formula, symmetry, case, method, result
Rb2LiAlF6, P-3m1, -3% biaxial strain in the (11-20) plane, MGGAC, calculated minimum vertical band gap 8.855 eV
tetragonal SrZn₂GaSi, I4mm, -, HSE06, DOS near EF (about ±0.2 eV) 0.201 states/eV per atom; Hill-averaged shear modulus GH 52.49 GPa; Hill Young's modulus EH 122.8 GPa; second-order elastic constant C11 122.2 GPa; second-order elastic constant C12 28.97 GPa; second-order elastic constant C13 29.56 GPa